Compound & Space group & Case & observed & Method & Remark & Result \\
\hline
MoSi2-type Ti2Pd & I4/mmm & Au substituting for Ti, 1 in 18 & - & optB88-vdW & - & density of states within about 0.4 eV of the Fermi level 0.945 states/eV per atom \\
ScAuAl & P-62c, no. 190 & gold-site palladium (next to 6 Al and 3 Sc), 1 in every 12 substituted & - & r2SCAN & doubtful: the cells may differ in a second way, such as a distortion that only some of them made, so their differences needn't come from the stated change & density of states within about 0.4 eV of the Fermi level 0.329 states/eV per atom \\
ordered In0.375Al0.625P0.75As0.25 & Pm, no. 6 & indium-site lead (site 2 of 3), 1 in every 6 substituted & - & r2SCAN & - & substitution energy 1.79 eV \\
(101) MgNb2Ir3 surface & P4/mmm, no. 123 & 11.3 Å thick & - & r2SCAN & - & surface energy 2.45 J/m2 \\
InGa2N2As & P3m1, no. 156 & neutral indium antisite on the arsenic site, cell size N_atoms = 24 & - & r2SCAN & - & density of states within about 0.4 eV of the Fermi level 0.078 states/eV per atom \\
Zn3Se2Te & P63mc & (10-10) surface, 3.5 Å film & - & LDA & - & electron affinity 3.33 eV \\
(11-20) CoNiCu3 surface & R3m, no. 160 & 7.4 Å thick & - & r2SCAN & - & calculated band gap 0.00 eV \\
Cd5HgS3Se3 & Cm, no. 8 & neutral missing selenium atom (site 3 of 3), 36 atoms per supercell, pure elements as reference & - & r2SCAN+SOC & doubtful: it includes the strain energy of another functional's geometry & formation energy 3.10 eV \\
MgYCu & Pbcm, no. 57 & magnesium-site indium, 1 in every 8 substituted & - & PBEsol & - & substitution energy -0.81 eV \\
wurtzite ZnS & P63mc & Bi substituting for Zn, 1 in 18 & undoped ZnS (2H, P63mc): band gap 3.91 eV (2 K, gap at Gamma) & AM05 & - & calculated widest gap near the Fermi level 1.776 eV; calculated gap between filled and empty levels 0.000 eV \\
Ca3Pd2Au & Cmmm, no. 65 & - & - & PET-OMat-S (machine-learned potential) & - & shear modulus (Hill average) 21.63 GPa; Young's modulus (Hill average) 56.97 GPa; Poisson's ratio (Hill average) 0.317; longitudinal speed of sound in a polycrystal 3.551 km/s; transverse speed of sound in a polycrystal 1.838 km/s; elastic Debye temperature 215.7 K \\
Ba2CuSi2O7 & P-421m & Cl substituting for O (site 1 of 3), 1 in 28 & - & r2SCAN & - & substitution energy 4.05 eV \\
Ta5V5Si6 & Amm2 & neutral Ta vacancy (next to 5 Si, 6 Ta and 4 V), 32-atom cell, from the pure elements & - & optB88-vdW & doubtful: it includes the strain energy of another functional's geometry & formation energy 2.35 eV \\
TaNb3Ir5 & Imm2, no. 44 & - & - & r2SCAN & - & volume 15.8 Å³/atom \\
CdCl2-type cobaltous chloride & - & two-dimensional structure, 2-layer slab & - & mTASK & - & magnetic moment 1.00 μB/atom \\
L12 FePd3 & Pm-3m, no. 221 & palladium-site gold, 1 in every 24 substituted & - & HSE12 & doubtful & net spin moment of the cell 36.25 μB \\
scheelite-type barium molybdate(VI) & - & (001) slab, 6.3 Å thick & - & r2SCAN & - & ionization potential 6.98 eV \\
(110) Ni7Cu3 surface & C2/m, no. 12 & 10.1 Å thick & - & HSEsol & doubtful: it includes the strain energy of another functional's geometry & surface energy 1.53 J/m2 \\
Pb4Sn3S4Se3 & Cm, no. 8 & selenium-site arsenic (site 1 of 3), 1 in every 9 substituted & - & r2SCAN & - & calculated gap between filled and empty levels 0.000 eV \\
(010) CoIn2 surface & Fddd, no. 70 & 9.4 Å thick & - & PBEsol & - & density of states within about 0.2 eV of the Fermi level 0.820 states/eV per atom; spin polarisation near the Fermi level -36.34 %; largest spin moment on one atom 0.894 μB \\
(10-11) BaBi2O6 surface & P-31m, no. 162 & 14.8 Å thick & - & mBEEF & - & electron affinity 5.53 eV \\
BaMg2S3 & Immm, no. 71 & neutral missing barium atom, 30 atoms per supercell, pure elements as reference & - & r2SCAN+D3(BJ)-ATM & - & formation energy 7.91 eV \\
(110) RuSn4 surface & Ccce, no. 68 & 11.0 Å thick & - & PET-OMAD-S (machine-learned potential) & - & surface energy 0.84 J/m2 \\
Mo4Cr5 & I4/mmm, no. 139 & neutral missing molybdenum atom, Mo-rich environment, 27 atoms per supercell & - & LDA & doubtful: it includes the strain energy of another functional's geometry & formation energy 3.31 eV \\